Task: estimate the r2SCAN+rVV10 result for ZnO:S (wurtzite, 2.08% of anion sites substituted) (stress-free, Zn48O47S cell, uniform polarization reversal through the layered hexagonal structure) (remark: this method missed its lab check; real films switch at far lower fields).
Answer: E$_c$ (intrinsic, max. path slope, forward) 18.6 MV/cm and E$_c$ (intrinsic, max. path slope, backward) 18.7 MV/cm

Task: estimate the r2SCAN+rVV10 result for polar orthorhombic (Pca21) ZrO2 with Mg on 6.25% of the cation sites and Mo on 6.25% of the cation sites (stress-free, one quasi-random Zr28Mg2Mo2O64 cell, uniform polarization reversal with oxygen crossing the cation planes, through Pbcm) (remark: this method missed its lab check; real films switch at far lower fields).
Answer: E$_c$ (intrinsic, max. path slope, forward) 12.9 MV/cm and E$_c$ (intrinsic, max. path slope, backward) 11.9 MV/cm

Task: estimate the LDA result for polar orthorhombic (Pca21) ZrO2 ((101) film at 0% biaxial strain, uniform polarization reversal through the tetragonal structure) (remark: the same calculation in r2SCAN+rVV10 missed its lab check; real films switch at far lower fields).
Answer: E$_c$ (intrinsic, max. path slope, forward) 11.4 MV/cm and E$_c$ (intrinsic, max. path slope, backward) 11.3 MV/cm

Task: estimate the PBEsol result for gadolinium-doped HfO$_2$ in the polar Pca2_1 phase, Gd on 6.25% of cation sites with compensating V_O on 1.56% of O sites ((001) film at 0% biaxial strain, one quasi-random Hf30Gd2O63 cell, uniform polarization reversal through the tetragonal structure) (remark: the same calculation in r2SCAN+rVV10 missed its lab check; real films switch at far lower fields).
Answer: E$_c$ (intrinsic, max. path slope, forward) 14.1 MV/cm and E$_c$ (intrinsic, max. path slope, backward) 11.7 MV/cm